Task: estimate the r²SCAN result for the (100) facet of AgScSe2 (#227).
Answer: surface energy 0.37 J/m²

Q: What does r2SCAN+rVV10 give for Ge4Te3Se (P63mc)?
A: The volume is 27.3 Å³ per atom.

Task: estimate the r²SCAN result for Rb2PtAs2 (Cmcm).
Answer: electronic permittivity 7.40

Q: What does r²SCAN give for Li3Mn4CoNi4Si4 (#215)?
A: The volume is 11.6 Å³ per atom.

Q: What does r²SCAN give for MgTiNi2Bi2 (#122) (temperature: 300)?
A: The lattice thermal conductivity along c at 300 K by the Boltzmann equation in r2SCAN is 6.57 W/(m K).

Q: What does GGA-PBEsol give for alpha-zinc phosphate?
A: The magnetic moment is 0.00 μB per atom.

Q: What does r²SCAN give for ZnTcO3 (Pca21)?
A: The largest atomic moment is 1.59 μB, the magnetisation is 0.00 T and the lead of parallel spins over the best other order is -151 meV per magnetic atom.

Task: estimate the r²SCAN result for Ti7NbN8 (#166).
Answer: volume 9.6 Å³ per atom